First-principles data

Sc2GaN3 in P-3m1 was studied in DFT-PBE, where its theoretical minimum direct band gap equals 2.001 eV.

Within DFT (LDA), GaScN2 in P4/mmm (+0.5% (100) biaxial strain) is found to have a theoretical VBM–CBM gap of 0.00 eV.

Experiment gives CoFe (Pm-3m) an ordered moment of 3 μB (CuZn type, for Fe, ordered state). CsCl-type CoFe was studied in revPBE, where its density of states N(E) averaged over approximately E_F ± 0.2 eV equals 0.667 states/eV per atom, its ⟨v_F⟩ equals 4.093 10⁵ m/s, its near-E_F spin polarization equals -54.28 % and its maximum site-projected spin moment equals 2.840 Bohr magnetons.

TiMg2GeO6 in R3 (+1% [0001] uniaxial strain, lateral dimensions fixed) was studied in DFT (LDA), where its hole effective mass m_h* harmonically averaged over directions equals 1.465 m₀, its E_strain equals 0.716 meV per atom and its longitudinal stress in uniaxial tension (+) or compression (−) equals 2.872 GPa.